Task: estimate the DFT (PBE) result for the (010) facet of SrLiSbS$_3$ (P2$_1$/c, #14) (thickness t = 12.4 Å).
Answer: electron affinity 3.79 eV

Task: estimate the PET-OMat-S (machine-learned potential) result for Ti2NbVO8 (C222).
Answer: shear modulus (Hill average) 42.80 GPa, Young's modulus (Hill average) 118.5 GPa, highest zone-centre vibration of the computed cell 779.9 cm⁻¹, energy of mixing from TiVO4 and TiNbO4 in the I-4m2 structure -97.07 meV/atom, Poisson's ratio (Hill average) 0.384 and longitudinal speed of sound in a polycrystal 7.427 km/s

Task: estimate the PBE+D3(BJ) result for an ultrathin sheet of ReWS$_4$ (Cm, #8) (layer count 2).
Answer: cleavage energy 0.59 J/m2

Q: What does RPBE+D3 give for the (110) facet of chalcopyrite GaCuTe$_2$ (thickness t = 8.5 Å)?
A: The ionization energy is 4.62 eV.

Q: What does DFT (LDA) give for a sheet of SnPtS2Se2 (P2/m) (1 layer)?
A: The mean electron effective mass is 0.45 m_e.

Task: estimate the DFT (r2SCAN) result for Ag9Ga2Sn (P-3m1).
Answer: density of states within about 0.4 eV of the Fermi level 0.303 states/eV per atom and highest zone-centre vibration of the computed cell 160.0 cm⁻¹

Q: What does DFT (PBE) give for LiIn2 (P-3m1)?
A: The density of states within about 0.4 eV of the Fermi level is 0.352 states/eV per atom.

Task: estimate the DFT (PBE) result for InScYN$_3$ (Imm2, #44).
Answer: volume 13.1 Å³/atom

Q: What does DFT (PBE) give for the (10-10) surface of CoAl (R-3m) (6.2 Å film) (remark: doubtful: it includes the strain energy of another functional's geometry)?
A: The surface energy is 1.50 J/m2.

Task: estimate the DFT (PBEsol) result for the (001) facet of RuTe$_2$ (Pa-3, #205) (thickness t = 9.6 Å).
Answer: electron affinity 4.40 eV

Task: estimate the DFT (r2SCAN) result for the (100) facet of Ga$_2$InPAs$_2$ (Imm2, #44) (thickness t = 8.1 Å).
Answer: mean distance to the nearest neighbour 2.405 Å, distance between the film's outermost nuclei 6.592 Å and shortest distance between two atoms 2.319 Å

Q: What does PET-OMAD-S (machine-learned potential) give for SrLiNaGeS$_4$ (I-4, #82)?
A: The bulk modulus is 39 GPa.